formula	symmetry	system	method	Young's modulus (at small strain) [GPa]
germanium nitride	P63/m	β-Si3N4 structure, uniaxial tensile stress along [10-10]	r²SCAN	205
P	Cmce	black-phosphorus-type structure, axes a < c < b, in tension along [001], other stresses relaxed	r2SCAN+rVV10	51
PdCu	Pm-3m	tensile loading in the [100] direction, uniaxial stress state	r²SCAN	58